First-principles data

| Compound | Symmetry | Case | Theory | Remark | Result |
|---|---|---|---|---|---|
| α-quartz silicon dioxide | No. 154 | Al_Si–Cu_i, charge +1, spin 1/2, about C1 symmetry, nucleus: Cu with 3 O at 1.86 to 1.99 Å, part of the defect and with the most spin | HSE06 | not checked against measurements | quadrupole coupling eQVzz/h of ⁶³Cu 76.4 MHz; field-gradient asymmetry η 0.63 |
| 4H-SiC | P63mc | Cu on Si's site, 4H polytype, charge -1, spin 1, on the hexagonal site of Si, about C3v symmetry, nucleus: Cu with 4 C at 2.00 to 2.03 Å, part of the defect and with the most spin | DD-PBE0 on HSE06 geometries | not checked against measurements; not fully relaxed | quadrupole coupling eQVzz/h of ⁶³Cu 72.7 MHz |
| monoclinic hafnia | - | Cu_Hf defect, charge -1, spin 1, about C1 symmetry, nucleus: Cu with 6 O at 1.92 to 2.31 Å, part of the defect and with the most spin | r2SCAN on HSE06 geometries | not checked against measurements; the ground state is unsure | quadrupole coupling eQVzz/h of ⁶³Cu -5.81 MHz |